formula, space group, system, theory, calculated energy gap [eV]
HfZrGe2O8, I-4, -, DFT (PBE), 3.9
NaAuBr2, R-3m, at a pressure of 2 GPa, r2SCAN meta-GGA, 1.4
TiTaSiGe, Pmm2, -1.6% biaxial strain in the (010) plane, DFT (PBE), 0.0
Ni4Bi3Sb, P-6m2, lattice parameters set to Pd4Bi3Sb values, DFT (PBEsol), 0.0